Calculated properties

Ni substituting for Al (NiAl) in AlGa₆La (P4/mmm) (1-in-4 replacement) was studied in r2SCAN, where its electronic density of states near the Fermi level (within about 0.4 eV) equals 0.334 states/eV per atom.

Within PET-OMAD-S+D3(BJ) (machine-learned potential), the V₂CaO₆(0 0 1) surface (C2/c) (11.1 Å thin film) is found to have a surface energy of 0.73 J m-2.

Within HSE06, the Ag₅ZrMg₄(1 0 1) surface (P4/mmm) (12.4 Å thin film) (remark: doubtful) is found to have a work function φ of 3.78 eV.

Within TM, PtVSe₃Te (Pm) is found to have a magnetic moment of 0.17 μB per atom.

Within r2SCAN+SOC, Sc substituting for Sr (ScSr) (site 3 of 4) in ordered Sr₀.₇Ca₀.₃ (C2/m) (7.14% Sc doping) is found to have an electronic density of states near the Fermi level (within about 0.4 eV) of 1.308 states/eV per atom.

Within sX-LDA, the (101) surface of Rb2OsO4 (I-42m) (5.1 Å film) is found to have a VBM depth below vacuum of 4.66 eV.

Within r2SCAN, a neutral Ga monovacancy (VGa) in GaMnGe (I4/mmm) (30-atom simulation cell) is found to have an average outward displacement of the defect's nearest neighbors of -0.028 Å and a largest displacement of a host atom of 0.070 Å.

the RhPtLaGe₂(1 0 0) surface (P4/nmm) (8.5 Å thin film) was studied in WC, where its electronic density of states near the Fermi level (within about 0.2 eV) equals 0.657 states/eV per atom.

Within PBEsol, Cu₂Nb₃ (I4/mmm) is found to have an electronic density of states near the Fermi level (within about 0.4 eV) of 0.619 states/eV per atom.

Within HSE06, a neutral Ta monovacancy (VTa) in SnTaTi₂ (P4₂/mmc) (32-atom cell, chemical potentials of the pure elements) (remark: doubtful: it includes the strain energy of another functional's geometry) is found to have a ΔE_f of 1.19 eV.

A (110) film of MgNi2Ga (about 8 Å thick) was studied in LDA (remark: doubtful), where its electronic density of states near the Fermi level (within about 0.2 eV) equals 0.467 states/eV per atom.

Within r2SCAN, Ga₂Nb₄BC (P3̄1m) is found to have a formation energy from the elements of -0.60 eV atom⁻¹.

Within r2SCAN, Sn substituting for In in Na5InS4 (P21/m) (1 in 4) is found to have a lattice parameter a of 6.742 Å, a b-axis lattice constant of 8.838 Å, a c of 7.835 Å, a mean distance between the dopant and its 4 nearest neighbours of 2.582 Å and a change in cell volume per atom of 0.591 %.

Within v2-sregTM, Ni substituting for Pt (NiPt) in ZnAgAuPt (P4mm) (1-in-8 replacement) is found to have an electronic density of states near the Fermi level (within about 0.4 eV) of 0.301 states/eV per atom.

Within LDA, Ag substituting for Ni (AgNi) (site 2 of 4) in Ni₇Pd₃ (P6̄m2) (14.3% Ag doping) is found to have an electronic density of states near the Fermi level (within about 0.4 eV) of 1.540 states/eV per atom, a near-E_F spin polarization of -55.47 %, a cell spin magnetic moment of 4.441 μB and a maximum atom-resolved spin moment of 0.787 μB.

Within PBEsol, Cd substituting for Al (12-fold site) in Ir5Al6 (C2/m) (1 in 18) is found to have a ΔE_sub of 2.05 eV.

As substituting for S (AsS) in a sheet of NbS₂ (1-in-24 replacement) was studied in LDA (remark: doubtful: it includes the strain energy of another functional's geometry), where its ΔE_sub equals 2.15 eV.

Within TM, Si substituting for Al (SiAl) in Al₂Co (P4/mmm) (1-in-16 replacement) is found to have an electronic density of states near the Fermi level (within about 0.4 eV) of 0.463 states/eV per atom.

Tl4SSe (C2/m) was studied in HSE06 (remark: doubtful: it includes the strain energy of another functional's geometry), where its formation energy from the elements equals -0.38 eV atom⁻¹.

W₃Ta₃B₄ (C2) was studied in r2SCAN, where its lattice parameter a equals 8.606 Å, its b-axis lattice constant equals 8.551 Å and its c equals 3.255 Å.

As substituting for N in HfNH (F-43m) (7.69% As) was studied in HSE06, where its lattice parameter a equals 5.013 Å, its mean distance between the dopant and its 4 nearest neighbours equals 2.487 Å and its change in cell volume per atom equals 5.070 %.

Within PBEsol, Ge substituting for Sb (GeSb) in CuTi₅Sb₃ (P6₃/mcm) (1-in-12 replacement) is found to have an electronic density of states near the Fermi level (within about 0.4 eV) of 0.753 states/eV per atom.

P substituting for Te (PTe) (next to 2 Ac, 3 Na and 1 Sb) in AcNa₂SbTe₄ (P2/m) (1-in-16 replacement) was studied in HSE06 (remark: doubtful: it includes the strain energy of another functional's geometry), where its ΔE_sub equals 2.02 eV.

CdHgTe2 (Pm) was studied in LAK, where its theoretical largest energy gap near the Fermi level equals 0.233 eV and its theoretical electronic gap between occupied and empty levels equals 0.233 eV.